Calculated properties

Formula & Symmetry & System & Functional & Remark & Result \\
\hline
α-Al2O3 & R-3c & Ru_{i}, net spin moment: 1 μB for charge +3, 0 μB for charge +2, metastable defect configuration for charge +2 & r²SCAN + one-dimensional multiphonon theory with HSE06 coupling & the repulsion is overstated; such values missed their lab check badly, and real capture can be far faster & direct multiphonon capture cross-section at 300 K (hole capture at charge +2) 4.4e-22 cm² \\
β-Si3N4 & P63/m & interstitial C, net spin 1 μB at charge -1 and 0 μB at charge -2, in a metastable form at charge -1 & HSE06 + one-dimensional multiphonon theory & from an extrapolated curve; other routes probably dominate; near or past the s-wave limit, so it only shows fast capture; depends on where the coupling is taken; such values missed their lab check badly, and real capture can be far faster & direct multiphonon capture cross-section at 300 K (hole capture at charge -2) 1.4e-16 cm²; direct multiphonon capture cross-section at 150 K (hole capture at charge -2) 1.3e-16 cm²; direct multiphonon capture cross-section at 450 K (hole capture at charge -2) 2.5e-16 cm²; direct multiphonon capture coefficient at 300 K (hole capture at charge -2) 1.6e-09 cm³/s; activation energy of the capture cross-section near 300 K (hole capture at charge -2) 0.02 eV \\
alpha-quartz SiO2 & - & K_{i}, net spin moment: 1 μB for charge 0, 0 μB for charge -1, metastable defect configuration for charge -1 & DD-r²SCAN + one-dimensional multiphonon theory with HSE06 coupling & one charge is never the lowest (negative U); near or past the s-wave limit, so it only shows fast capture; such values missed their lab check badly, and real capture can be far faster & direct multiphonon capture cross-section at 300 K (electron capture at charge 0) 3.2e-13 cm² \\
beta-Ga2O3 & - & Ni_{Ga}, at the Ga site with 6 O neighbors (average distance 2.00 Å), spin moment 1 μB in the 0 charge state and 2 μB in the -1 charge state & r²SCAN + one-dimensional multiphonon theory with HSE06 coupling & the host also self-traps holes; from an extrapolated curve; other routes probably dominate; such values missed their lab check badly, and real capture can be far faster & direct multiphonon capture cross-section at 300 K (hole capture at charge -1) 9.7e-15 cm² \\
4H-SiC & - & Ti_{Si}–Vac_{C} center, C_h–Si_k site pair, total magnetization 1 μ_B (q = +1) and 0 μ_B (q = 0) & DD-r²SCAN + one-dimensional multiphonon theory with HSE06 coupling & the spin is unsure; a lower electronic state was found; from an extrapolated curve; other routes probably dominate; such values missed their lab check badly, and real capture can be far faster & direct multiphonon capture cross-section at 300 K (electron capture at charge +1) 4.6e-22 cm² \\
InGaZnO4 & P2/m & Se on O's site, with its cations ordered, on the O site with 2 Ga + 2 Zn neighbours at a mean 2.03 Å, net spin 1 μB at charge +1 and 0 μB at charge 0, in a metastable form at charge 0 & DD-r²SCAN + one-dimensional multiphonon theory with HSE06 coupling & one charge is never the lowest (negative U); depends on where the coupling is taken; such values missed their lab check badly, and real capture can be far faster & direct multiphonon capture cross-section at 300 K (hole capture at charge 0) 1.5e-18 cm² \\
monoclinic HfO2 & - & Nb_{Hf}–Vac_{O} center, at the O site with 3 Hf neighbors (average distance 2.08 Å), spin moment 1 μB in the +2 charge state and 0 μB in the +1 charge state & DD-r²SCAN + one-dimensional multiphonon theory with HSE06 coupling & a lower electronic state was found; other routes probably dominate; depends on where the coupling is taken; such values missed their lab check badly, and real capture can be far faster & direct multiphonon capture cross-section at 300 K (electron capture at charge +2) 8.3e-19 cm² \\
Si-I & - & Zr_{i}, spin-polarized, total moment 3 μB at charge state +1 and 2 μB at charge state 0 & r²SCAN + one-dimensional multiphonon theory with HSE06 coupling & the spin is unsure; other routes probably dominate; such values missed their lab check badly, and real capture can be far faster & direct multiphonon capture cross-section at 300 K (hole capture at charge 0) 1e-24 cm² \\
wurtzite GaN & - & Rh_{i}, spin-polarized, total moment 1 μB at charge state +2 and 2 μB at charge state +1 & HSE06 + one-dimensional multiphonon theory & from an extrapolated curve; other routes probably dominate; depends on where the coupling is taken; such values missed their lab check badly, and real capture can be far faster & direct multiphonon capture cross-section at 300 K (electron capture at charge +2) 1.1e-16 cm²; direct multiphonon capture cross-section at 150 K (electron capture at charge +2) 5.6e-17 cm²; direct multiphonon capture cross-section at 450 K (electron capture at charge +2) 2.5e-16 cm²; direct multiphonon capture coefficient at 300 K (electron capture at charge +2) 3e-09 cm³/s; activation energy of the capture cross-section near 300 K (electron capture at charge +2) 0.04 eV \\
baddeleyite (ZrO2) & - & F_{i}, net spin moment: 1 μB for charge 0, 0 μB for charge -1, metastable defect configuration for charge -1 & HSE06 + one-dimensional multiphonon theory & such values missed their lab check badly, and real capture can be far faster & direct multiphonon capture cross-section at 300 K (electron capture at charge 0) 4.3e-20 cm²; direct multiphonon capture cross-section at 150 K (electron capture at charge 0) 3.9e-21 cm²; direct multiphonon capture cross-section at 450 K (electron capture at charge 0) 2.9e-19 cm²; direct multiphonon capture coefficient at 300 K (electron capture at charge 0) 2.9e-13 cm³/s; activation energy of the capture cross-section near 300 K (electron capture at charge 0) 0.12 eV \\